First-principles data

Compound; System; Method; Remark; Result
a-InGaZnO4; Ga atom (bonded to 4 O at 1.82 to 1.88 Å), quenched sample no. 6, free of defects; r2SCAN with semicore states; "such values missed their lab check; a learned potential made the glass; the sign means little, as η is near 1"; ⁷¹Ga NMR quadrupolar coupling parameter C_Q 14.5 MHz
PO(OMe)3 adsorbed on hydroxylated α-Al2O3(0001), with 15.3 bridging OH per nm²; molecular adsorption, coverage 0.73 nm⁻²; r2SCAN+rVV10; -; "d_min(H···O) for O-H···O hydrogen bonds donated by the surface 2.06 angstrom; largest P-O bond length change upon adsorption 0.013 angstrom; largest C-O bond length change upon adsorption 0.013 angstrom"
the reaction CH3CH2CH2C* → CH3CH2CHC* + H* on W(110); -; rev-vdW-DF2; this method missed its lab check; activation energy from the adsorbed reactant 0.43 eV
regular zinc-oxygen bond near the interface of amorphous SiO2 on amorphous InGaZnO4; 0.6 Å into the amorphous SiO2 from interface 1, total charge 0, reaction: Zn-O + HCl → Zn-Cl + H-O; HSE06; "one path at one site in one model; not checked against measurements"; "initial-state energy, EIS, with the lone neutral site and HCl in the gas phase as the energy zero 0.14 eV; apparent reaction barrier measured from the isolated neutral site and gaseous HCl 2.70 eV; final-state energy relative to the isolated neutral site and gas-phase HCl 2.36 eV"